Computed values

crystal	case	functional	remark	energy of adsorption, negative when adsorption is favorable [eV]
SiH(NMe2)3 adsorbed on bare α-quartz SiO2(0001), closed by siloxane bridges	molecularly adsorbed at 0.70 per nm²	ωB97M-V//r2SCAN+rVV10	not checked against measurements	-0.61
NH$_{2}$ on clean α-Al$_{2}$O$_{3}$(0001)	molecularly adsorbed at 0.73 per nm²	HSE06-D3//r2SCAN+rVV10	not checked against measurements	-1.58
EtSH adsorbed on aminated monoclinic HfO2(001), with 3.8 bridging NH2 and 3.8 bridging OH per nm²	coverage 0.95 per nm², intact	RPA+rSE@PBEsol//r2SCAN+rVV10	not checked against measurements; the surface is metastable, as it has a lower form	-0.72
HF adsorbed on Si(100)-(2×1) with one NH$_{2}$ and one H per dimer, all NH$_{2}$ on the same side of the row	molecularly adsorbed at 0.85 per nm²	RPA+rSE@PBEsol//r2SCAN+rVV10	not checked against measurements	-0.74
SiF$_{4}$ adsorbate on the clean (0001) surface of ruthenium	molecularly adsorbed at 0.99 per nm²	rev-vdW-DF2	the same calculation in r2SCAN+rVV10 missed its lab check	-0.21
SiCl$_{4}$/anatase-TiO$_{2}$(101), clean surface	molecularly adsorbed at 0.86 per nm²	RPA@PBEsol//r2SCAN+rVV10	not checked against measurements; at best metastable, as a reacted form is lower in r2SCAN+rVV10	-0.51